Calculated properties

G0W0@r2SCAN (with r2SCAN's spin-orbit coupling added) run on rhombohedral moly disulfide finished: smallest direct bandgap in single-shot GW (G₀W₀) with spin–orbit effects = 2.02 eV, calculated G₀W₀+SOC gap difference Eg(direct) − Eg(fundamental) = 0.65 eV